Compound	Symmetry	Case	Theory	Remark	Result
clean (111) facet of Cu	-	H2O adsorbed on a full inhibitor layer of acetic acid (bound by AcOH → C2H3O2* + ½ H2; 6.7 per nm²), 1.48 nm² periodic slab model	r2SCAN+rVV10	this method missed its lab check on layers' densities and losses; includes a rearrangement of the surface	molecular adsorption energy (negative if bound) -0.49 eV
amorphous Ga2O3	-	O atom (bonded to 3 Ga at 1.87 to 1.97 Å) (the highest in coupling of 3 such), defect-free, quenched sample 2	r2SCAN with semicore states	such values missed their lab check; a learned potential made the glass	¹⁷O quadrupole coupling constant (C_Q) 6.04 MHz
gas-phase dissociative electron attachment e⁻ + InBr3(thf) → InBr2(thf)⁻ + Br	-	thf: tetrahydrofuran	B2GP-PLYP-D3(BJ)//ωB97X-D3(BJ)	not checked against measurements	0 K thermochemical threshold energy 0.55 eV
quartz (silicon(IV) oxide)	P3₂21, No. 154	chromium at the silicon position	r2SCAN	-	number of singly occupied orbitals in the +2 charge state 0.0; number of singly occupied orbitals in the +1 charge state 1; number of singly occupied orbitals in the 0 charge state 2; number of singly occupied orbitals in the -1 charge state 3; number of singly occupied orbitals in the -2 charge state 4; Cr local moment for q = +1 (PAW sphere) 0.93 μ_B
4H-carborundum	-	pair made of interstitial hydrogen and interstitial hydrogen, 4H polytype, charge state 0	r2SCAN	such values missed their lab check	C 1s binding-energy shift from the defect-free crystal in the initial-state approximation (average of 2 atoms 2.1 Å from the defect center) 0.12 eV; initial-state chemical shift of the carbon 1s binding energy for one atom 2.2 Å from the centre of the defect, referenced to the perfect lattice 0.11 eV; C 1s binding-energy shift from the defect-free crystal in the initial-state approximation (average of 3 atoms 2.3 Å from the defect center) 0.01 eV
the reaction CHCHCHCHC* → CHCHCHC* + CH* on Rh(111)	-	-	r2SCAN+rVV10//rev-vdW-DF2	not checked against measurements; the slab's lower magnetic state isn't used	reaction energy for separately adsorbed reactants and products -0.03 eV
Hf on Ga's site with added H near the interface of amorphous Al2O3 on amorphous InGa3Zn2O8	-	2.2 Å into the amorphous InGa3Zn2O8 from interface 1	HSE06	one site in one model; shallow levels aren't counted	Fermi-level-independent charge state in the band gap of amorphous InGa₃Zn₂O₈ 2 e
H interstitial in 3:2:1 (In:Ga:Zn) amorphous In-Ga-Zn oxide	-	structure 1, 174 atoms per cell	r2SCAN + transition-state theory	a learned potential made the glass; not checked against measurements	D_H/D_D at 100 °C 3.2; D_H/D_D at 200 °C 2.3; D_H/D_D at 300 °C 1.9; D_H/D_D at 400 °C 1.7
reaction GeCl₂(NH₃)(g) + e⁻ → GeCl(NH₃)⁺(g) + Cl(g) + 2e⁻	-	-	CCSD(T)//ωB97X-D3(BJ)	not checked against measurements	0 K thermochemical threshold energy 10.42 eV
CuAl	C2/m, No. 12	magnesium at the copper position, Cu(4i) site with d_NN = 2.49 Å (to Al), cell angle β = 125°	RPBE + defect scattering theory	not checked against measurements	isotropic average of the dilute-limit defect resistivity per at.% 1.84 μΩ cm per at.%
ScRh₃B	Pm3̄m, No. 221	structure optimized with r2SCAN	HSE06	-	G/A (ballistic) across (001) 0.546 ×10¹⁵ S/m²; G/A (ballistic) across (110) 0.518 ×10¹⁵ S/m²; G/A (ballistic) across (111) 0.538 ×10¹⁵ S/m²
aqueous conversion of [ZrF2(H2O)6]²⁺ (dodecahedral, singlet) to [ZrF2(H2O)5]²⁺ (capped trigonal prismatic, singlet)	-	balanced with H2O(l)	PBE0-D3(BJ)/SMD//B3LYP-D4 with no outer waters	not checked against measurements	standard Gibbs energy change at 25 °C -1.6 kJ/mol